DFT results

| crystal | space group | system | theory | remark | result |
|---|---|---|---|---|---|
| γ-Ti3O5 | C2/c | S substituting for O (site 1 of 3), 1 in 20 | DFT-PBEsol | - | energy of substitution 4.06 eV |
| hexagonal NbAuAl | P6₃/mmc | - | DFT-PBEsol | - | computed band-gap energy 0.00 eV |
| trigonal Pd₂P | P31m | neutral H interstitial (Hᵢ), 27-atom cell | DFT-r2SCAN | - | electronic DOS in a window of about ±0.4 eV centered on the Fermi energy 0.438 states/eV per atom |
| orthorhombic SrPd₂Sb | Pnma | (1 0 0) facet, 11.6 Å film | DFT (LDA) | - | work function Φ 4.48 eV |
| CdCl2-type CoCl2 | R-3m | sheet, 1 layer | DFT-HSE06 | - | maximum site-projected spin moment 2.677 μB |
| tetragonal CoNi₅ | P4/mmm | - | PET-OMat-S (machine-learned potential) | - | minimum optical phonon frequency ω_min at the Γ point (imaginary modes negative) 108.4 cm⁻¹ |
| monoclinic Pd₄Cu₃In₂ | C2/m | (1 0 0) facet, 8.0 Å film | DFT-HSE06 | doubtful: it includes the strain energy of another functional's geometry | surface energy σ 1.37 J/m² |
| rhombohedral ordered Ga₀.₅Al₀.₅P | R3̄m | - | r²SCAN+rVV10 | - | V/N 20.6 Å³ per atom |
| MgYPd4SnPb | C2/m | - | SevenNet-0 (machine-learned potential) | - | transverse sound velocity vt of the polycrystalline aggregate 1.278 km/s; Debye characteristic temperature from elastic data 161.4 K |
| tetragonal Ce₅Si₃ | I4/mcm | Sn-on-Si substitution (SnSi) (10-fold site), 1 in 12 | DFT-PBEsol | - | energy of substitution 0.29 eV |
| NaCrF6 | Fm-3m | (001) surface, 12.2 Å film | DFT-r2SCAN | - | net magnetic moment μ 0.12 μ_B/atom |
| Sr₂Zn₆Ga₃ | - | film with its surfaces parallel to the (101̄0) planes, about 13 Å thick (on the ordered crystal's own axes) | SOGGA | - | work function Φ 3.22 eV |
| cinnabar-type HgSe | P3₂21 | Sn-on-Hg substitution (SnHg), 1 in 12 | rVV10 | - | energy of substitution -0.29 eV |
| ThIr2Ge2 | Cmme | As substituting for Ge (5-fold site), 1 in 12 | DFT-r2SCAN | - | unit cell dimension a 6.006 angstrom; unit cell dimension b 6.012 angstrom; c 10.15 angstrom; average bond length at the dopant site (5 nearest neighbors) 2.495 angstrom; per-atom volume change ΔV/V0 -0.135 % |
| KNa2P | Fm-3m | - | DFT-HSE06 | - | computed band-gap energy 1.72 eV |
| Sc2GaAl3N6 | P4mm | Ca substituting for Sc (site 1 of 2), 1 in 8 | optB86b-vdW | doubtful: it includes the strain energy of another functional's geometry | energy of substitution 3.98 eV |
| monoclinic AgNCO | P2₁/m | two-dimensional (2D) nanosheet, 2 layers | GAM | - | orientationally averaged effective hole mass (harmonic average) 1.483 m_e |
| tetragonal NaAlSe₂ | I4/mcm | (1 0 0) facet, 3.8 Å film | DFT-HSE06 | - | average distance from each atom to its closest neighbor 2.585 angstrom; slab thickness d between the centres of the outermost atoms 2.270 angstrom; separation of the closest pair of atoms 2.420 angstrom |
| orthorhombic CaMgNi₂In₄ | Amm2 | (0 1 0) facet, 4.2 Å film | DFT-r2SCAN | - | work function Φ 3.44 eV |
| hexagonal Ir₃Rh | P6₃/mmc | (0001) facet, 4.4 Å film | DFT-HSE06 | doubtful: it includes the strain energy of another functional's geometry | surface energy σ 2.43 J/m² |
| Ca8BiSb5 | I-4 | neutral Bi-on-Ca antisite (site 2 of 2), 28-atom cell | DFT (LDA) | - | electronic DOS in a window of about ±0.4 eV centered on the Fermi energy 0.556 states/eV per atom |
| monoclinic HfZrTaTe₄Se₂ | Cm | - | DFT (LDA) | - | computed band-gap energy 0.00 eV |
| Zr2Mo3Si4 | P21/c | neutral Mo-on-Zr antisite, 36-atom cell | DFT-r2SCAN | - | electronic DOS in a window of about ±0.4 eV centered on the Fermi energy 0.575 states/eV per atom |
| hexagonal Ru₃Co | P6₃/mmc | (101̄0) facet, 9.1 Å film | DFT-r2SCAN | - | electronic DOS in a window of about ±0.2 eV centered on the Fermi energy 1.006 states/eV per atom; degree of spin polarisation around EF 13.69 %; maximum site-projected spin moment 1.650 μB |
| tetragonal Mg₃Ir₂Ag | P4/mmm | (1 1 0) facet, 11.2 Å film | DFT-HSE06 | - | computed band-gap energy 0.00 eV |
| monoclinic ordered In₀.₈₇₅Ga₀.₁₂₅Se | Cm | two-dimensional (2D) nanosheet, 2 layers | r²SCAN+D3(BJ) | doubtful | electron affinity 4.31 eV |
| monoclinic GaAlS₂Se | Cm | (0 1 0) facet, 9.3 Å film | HISS | doubtful: it includes the strain energy of another functional's geometry | surface energy σ 0.47 J/m² |
| monoclinic NaZnSO₄F | C2/c | Cl-on-O substitution (ClO) (site 2 of 2), 1 in 16 | DFT-r2SCAN | doubtful | computed largest energy gap near the Fermi level 2.104 eV |
| TiNbSi4 | C2/m | - | BEEF-vdW | - | electronic DOS in a window of about ±0.4 eV centered on the Fermi energy 0.421 states/eV per atom |
| hexagonal La₆IrSn₂ | P6̄2m | (101̄0) facet, 22.0 Å film | HISS | - | computed band-gap energy 0.00 eV |
| Ga3Al2P4Sb | Cm | (010) surface, 3.9 Å film | HISS | - | ionisation energy 6.26 eV |
| tetragonal YNi₂Al₂ | I4/mmm | (1 0 0) facet, 3.9 Å film | DFT-r2SCAN | - | average distance from each atom to its closest neighbor 2.439 angstrom; slab thickness d between the centres of the outermost atoms 1.952 angstrom; separation of the closest pair of atoms 2.322 angstrom |